Calculated properties

Task: estimate the transition-state theory on rev-vdW-DF2//r²SCAN+rVV10 result for the reaction N-H* + butanal → N-(butanal·H)* on AlN(0001) with 0.75 ML NH2 + 0.25 ML NH3 on the surface Al atoms (1.00 nm² supercell, gas pressure 10 Pa) (remark: this method missed its lab check on sticking probabilities; a lower, reacted state exists; the polar slab has an unscreened field; the product can fall back, so it assumes a further step that takes 1 s).
Answer: log10 of the net rate per site in s⁻¹ at 150 °C, ignoring competing reactions -17.7, log10 of the net rate per site in s⁻¹ at 250 °C, ignoring competing reactions -17.2, log10 of the net rate per site in s⁻¹ at 350 °C, ignoring competing reactions -16.9 and log10 of the net rate per site in s⁻¹ at 450 °C, ignoring competing reactions -16.6

Q: What does ωB97M-V//ωB97X-D3(BJ) give for the dissociative attachment of a free electron to WOI2 (gas phase, products WI2⁻ and O) (remark: not checked against measurements)?
A: The thermodynamic threshold energy at 0 K is 5.19 eV.

Q: What does r2SCAN give for an O atom (bonded to 1 In and 3 Ga at 1.95 to 2.19 Å) in indium gallium oxide (amorphous, 1 In per 5 Ga) (pristine structure from quench run 1) (remark: such values missed their lab check; a learned potential made the glass)?
A: The ¹⁷O quadrupolar coupling constant C_Q is 1.91 MHz and the asymmetry parameter of the nuclear quadrupole interaction is 0.46.

Task: estimate the G₀W₀@r²SCAN + r²SCAN relaxation energies result for As on B's site in BN (F-43m) (remark: an unsure finite-size correction; the host's gap may be too narrow; not converged with the cell's size; not checked against measurements).
Answer: (+2/+1) CTL above the VBM 4.43 eV

Q: What does ωB97M-V without VV10//ωB97X-D3(BJ) give for gaseous InF3(OMe2) (name: (dimethyl ether)trifluoroindium)?
A: The permanent dipole moment (PDM) is 5.42 D.

Q: What does rev-vdW-DF2//r²SCAN+rVV10 give for imidazole adsorbed on dried amorphous SiO2, with strained, exposed Si and 1.4 free OH per nm² (not dissociated, surface concentration 0.69E14 cm-2) (remark: the same calculation in r2SCAN+rVV10 missed its lab check; one small patch, and a learned potential made the glass; the surface is metastable, as it has a lower form)?
A: The E_slab+ads − E_slab − E_ads,free is -1.86 eV.

Task: estimate the ωB97X-D3(BJ) result for gaseous InMe2Br⁺ (doublet, cation of: bromodimethylindium).
Answer: In Hirshfeld charge 0.78 e, min. Hirshfeld charge per Me ligand 0.05 e, most positive net charge on a single CH3 ligand from Hirshfeld population analysis 0.23 e, Br Hirshfeld charge -0.05 e, spin population (Hirshfeld) of the indium atom 0.12 and lowest spin population on any one methyl ligand from Hirshfeld analysis 0.08

Q: What does ωB97M-V//ωB97X-D3(BJ) give for gaseous Co(NHSi(NH2)3)Cp (remark: a ground state's spin is unsure)?
A: The energy of the doublet relative to the quartet is 8.6 kJ/mol.